Simulation summary

Measurements on ZnS (F-43m) find a band gap of 3.67 eV (sphalerite). We ran LDA on zincblende zinc monosulfide and found that its theoretical width of the largest electronic gap close to EF is 2.162 eV and its theoretical energy of the lowest unoccupied state relative to the highest occupied state is 2.162 eV.
We ran LDA on the (11-20) surface of NaSnP [P63mc] (7.7 Å film) and found that its surface energy γ is 0.67 J/m².